{"formula": "β-gallium oxide", "case": "hydrogen–germanium complex (Hᵢ–Ge_{Ga}), lowest-energy configuration for each charge state", "xc": "DD-r2SCAN", "remark": "the pair may not be bound; not checked against measurements", "V_rel (q = +2, E_F = VBM) [Å3]": 1.9, "relaxation volume in charge state +2 with the Fermi level at the conduction band minimum [Å3]": 16.2, "gradient of formation energy against tensile biaxial strain, (001) plane, charge +2, p-type limit (E_F at VBM) [meV/%]": -33, "formation energy strain slope, uniaxial tension ∥ [100], q = +2, E_F − E_VBM = 0 [meV/%]": -19}
{"formula": "gas-phase dissociative electron attachment e⁻ + SnEt2 → SnEt + C2H5⁻", "xc": "B2GP-PLYP-D3(BJ)//ωB97X-D3(BJ)", "remark": "not checked against measurements", "thermochemical threshold at 0 K [eV]": 2.47}
{"formula": "melt-quenched amorphous InGaZnO₄ (quench rate 3 K/ps)", "case": "Zn atom (bonded to 4 O; 2.61 Å from the defect) at interstitial H (charge +1; as a hydroxyl; nearest metals In at 2.6 Å, Zn at 2.6 Å, In at 2.6 Å, Ga at 2.7 Å and Zn at 2.9 Å)", "xc": "HSE06 on r2SCAN geometries", "remark": "such values missed their lab check; a learned potential made the glass; includes a lasting rearrangement of the glass", "⁶⁷Zn quadrupole coupling C_Q (eQV_zz/h) [MHz]": 16.9}
{"formula": "TiN (100), bare", "case": "reaction [C4H9S]* + W(CO)6 → [C4H9S]W(CO)5* + CO at a full inhibitor layer of butanethiol (bound by BuSH → C4H9S* + ½ H2; 5.6 per nm²), less one molecule per cell,, 1.78 nm² supercell, gas pressure 10 Pa", "xc": "transition-state theory on r2SCAN+rVV10", "remark": "not checked against measurements; a higher saddle may lie on the way; an unconfirmed saddle; the reference layer relaxed to a lower form; with estimated vibrations", "decadic logarithm of the reaction probability per incident molecule at 250 °C": -30.5}
{"formula": "oxygen vacancy with 2 incorporated fluorine atoms near the interface of amorphous Al₂O₃ on amorphous InGaZnO₄", "case": "0.7 Å into the a-InGaZnO₄ from interface 2", "xc": "HSE", "remark": "one site in one model; shallow levels aren't counted", "preferred charge state for a Fermi level at the valence band top of amorphous InGaZnO₄ [e]": 2, "most stable charge state when E_F lies at the CBM of a-InGaZnO₄ [e]": 0.00}
{"formula": "In-Ga-Zn oxide (amorphous, 2:2:1 metal atomic ratio)", "case": "O atom (bonded to 3 In and 1 Ga at 1.97 to 2.37 Å), non-defective cell, melt-quench realization 8", "xc": "r2SCAN with semicore states", "remark": "such values missed their lab check; a learned potential made the glass", "¹⁷O quadrupole coupling constant (C_Q) [MHz]": -1.19}
{"formula": "amorphous In-Zn-O with In:Zn = 5:1", "case": "O atom (bonded to 3 In; 2.40 Å from the defect) at interstitial H (charge -1; as a hydroxyl; nearest metals Zn at 2.1 Å, In at 2.5 Å, In at 2.5 Å, In at 2.6 Å and In at 3.2 Å)", "xc": "HSE06 on r2SCAN geometries", "remark": "such values missed their lab check; a learned potential made the glass; it may ionize in a larger cell; metals trap two of the electrons, and in HSE06 such forms are almost never as stable as charge +1", "¹⁷O quadrupole coupling constant (C_Q) [MHz]": 6.07}
{"formula": "gaseous tantalum pentabromide (TaBr5)", "case": "Ta atom (bonded to 5 Br), free molecule", "xc": "RPBE ΔSCF on r2SCAN+rVV10 geometries", "remark": "its lab check passed, but lacked some of these elements; its calibration, in a metal, may not carry over; less sure for a transition metal in a compound", "Ta 4f7/2 binding energy (referenced to the vacuum level, calibrated to one measured line) [eV]": 32.58}